* Mg2CdZnSe4 (space group R3m, #160): GGA-PBEsol volume 25.7 Å³ per atom
* RhCu4 (space group I4/m, #87): r²SCAN density of states within about 0.4 eV of the Fermi level 0.577 states/eV per atom
* Rh3ZnGa2 (space group P4/mmm, #123): PET-OMat-S (machine-learned potential) bulk modulus 174 GPa
* CaPdTe (space group P-6m2): PET-MAD-S 1.6 (machine-learned potential) volume 24.6 Å³ per atom
* Na4BaP2 (space group R-3m, #166): WC elastic constant C13 14.52 GPa, elastic constant C33 48.84 GPa, elastic constant C44 16.83 GPa, Poisson's ratio (Hill average) 0.243, longitudinal speed of sound in a polycrystal 4.506 km/s, transverse speed of sound in a polycrystal 2.627 km/s
* ScMnNiPt (space group F-43m): r2SCAN+SOC density of states within about 0.2 eV of the Fermi level 0.623 states/eV per atom, largest spin moment on one atom 4.086 μB, largest orbital moment on one atom, in size 0.045 μB
* Lu4Se3O4 (space group Amm2, #38): GGA-PBEsol mean electron mass 0.11 electron masses
* Mg4ZnO5 (space group R-3m, #166), under biaxial strain of +1.6% in the (0001) plane, other dimensions fixed: HSE calculated smallest direct gap 5.092 eV
* Ti4GaN2S (space group P-6m2, #187), at the lattice parameters of Ti4GaC2S: r²SCAN resistivity from phonons at 300 K (in the basal plane) 30.44 μΩ cm, resistivity from phonons at 300 K (along c) 89.04 μΩ cm, electron-phonon coupling constant λ 0.504, electrons' mean free path at 300 K 3.834 nm
* BaSr3O4 (space group Pm-3m), at 2 GPa: GGA-PBEsol calculated smallest direct gap 2.236 eV
* ScRhPdCu (space group Pmmm, #47): r2SCAN+D3(BJ)-ATM volume 14.5 Å³ per atom
* Si7C (space group Pmm2, #25): GFN1-xTB (tight binding) volume 18.8 Å³ per atom
* Sr2TlGa3P4 (space group Cm, #8): PET-MAD-S 1.6 (machine-learned potential) energy of formation -0.71 eV per atom
* MgTiFe4 (space group F-43m, #216): r²SCAN (remark: doubtful) energy of formation -0.03 eV per atom
* Pd2InAl (space group P4/mmm, #123): LDA (remark: doubtful) mean Fermi velocity 8.691 10⁵ m/s
* TaNb3Pt (space group Cm, #8): r2SCAN+SOC (remark: doubtful: it includes the strain energy of another functional's geometry) energy of mixing from Nb4Pt and Ta4Pt in the C2/m structure -6.079 meV/atom